r2SCAN+rVV10 gives ZrO₂:Ba (6.25 cat%) in the monoclinic P21/c phase with compensating V_O on 3.12% of sites (unstressed, disorder represented by a single Zr₃₀Ba₂O₆₂ quasirandom cell) a monoclinic angle of 98.4 degrees and a volume per cation site of 35.42 Å³.

r2SCAN+rVV10 predicts that monoclinic (P21/c) Hf0.5Zr0.5O2 with Ba on 6.25% of the cation sites and compensating vacancies on 3.12% of the O sites (clamped to the polar phase's (001) plane at -2% biaxial strain, in its own lowest orientation, one quasi-random Hf15Zr15Ba2O62 cell) has a monoclinic angle of 97.2 degrees, a volume per cation site of 34.05 Å³ and a mean in-plane stress (positive if tensile) of -8.3 GPa.

r2SCAN+rVV10 predicts that Hf₀.₅Zr₀.₅O₂:La (6.25 cat%) in the monoclinic P21/c phase with compensating V_O on 1.56% of sites (coherent with the (001) plane of the polar phase at +3% biaxial strain, in its own most stable orientation, one SQS supercell (Hf₁₅Zr₁₅La₂O₆₃)) has a monoclinic angle of 99.1 degrees, a volume per cation site of 35.89 Å³ and a mean in-plane stress (positive if tensile) of 3.3 GPa.

r2SCAN+rVV10 predicts that monoclinic (P21/c) HfO2 with Be on 3.12% of the cation sites and compensating vacancies on 1.56% of the O sites (stress-free, one quasi-random Hf31BeO63 cell) has a monoclinic angle of 99.2 degrees and a volume per cation site of 34.21 Å³.